Computed values

compound; case; theory; remark; barrier height measured from the adsorbed state [eV]; ΔE_TS (vs. separated reactants) [eV]
H/O/TiN(111) with a full O layer on the next-layer N sites and an H:O ratio of 1:3, H sitting on O; reaction CoCp(CO)2 → Co(C5H5)(CO)* + CO (CoCp(CO)2 = dicarbonyl(cyclopentadienyl)cobalt), in-plane cell area 0.93 nm²; RPBE//r²SCAN+rVV10; "r2SCAN+rVV10 missed its lab check on barriers; a lower path may exist; a structure isn't fully relaxed"; 2.36; 2.49